Calculated properties

Compound; Symmetry; Case; Method; Remark; Result; experimental value
zinc-blende GaSb(110) surface; F-43m; 17.3-Å-thick slab; DFT (LDA); -; electron affinity χ 4.2 eV; electron affinity 4.06 eV (single crystal, (110) face, photoelectric threshold minus gap)
MoTiN2(10-10) surface; P-3m1; 7.4-Å-thick slab; DFT-PBE; -; work function 4.2 eV; -
Pd3TaTi2Si2Ge; Pm; -; DFT-PBE; doubtful: it includes the strain energy of another functional's geometry; formation energy from the elements -0.7 eV atom⁻¹; -
rhombohedral K2Sn2O3; R-3m; -; DFT-PBEsol; doubtful; "average ε∞ 5.454; mean long-wavelength refractive index 2.336"; -
GeIn2Te4; R3m; -; rev-vdW-DF2; -; formation energy from the elements -0.2 eV atom⁻¹; -
FeSb2(010) surface; Pnnm; 16.3-Å-thick slab; PET-OMat-S (machine-learned potential); -; surface energy σ 0.9 J/m²; -
rutile VO2; P42/mnm; -; DFT-PBE; -; "density of states within about 0.2 eV of the Fermi energy 0.514 states/eV per atom; spin polarisation in the vicinity of the Fermi level 96.53 %; largest atomic spin magnetic moment 1.051 Bohr magnetons"; -
ordered Ga0.5Al0.5N(11-20) surface; P3m1; 4.7-Å-thick slab; DFT-PBE; -; ionization potential (IP) 5.4 eV; -